transition-state theory on optB88-vdW//r2SCAN+rVV10 gives the reaction RuEt(CO)2* + H2 → RuH(CO)2* + C2H6 on methylated amorphous SiO2 (a model of SiOCH), with 2.8 Si-CH3 and 1.4 OH per nm², carrying the product of O-H* + RuCpEt(CO)2 → O-RuEt(CO)2* + CpH (1.45 nm² cell, gas at 10 Pa) (remark: not checked against measurements; one patch of a glass that a learned potential made; the adsorbed molecule has a nearly broken bond; the slab may have a lower form) a log10(r_net / s⁻¹) per site at 150 °C, competing reactions neglected of -0.2, a log10(r_net / s⁻¹) per site at 250 °C, competing reactions neglected of 0.2, a log10(r_net / s⁻¹) per site at 350 °C, competing reactions neglected of 0.4 and a log10(r_net / s⁻¹) per site at 450 °C, competing reactions neglected of 0.6.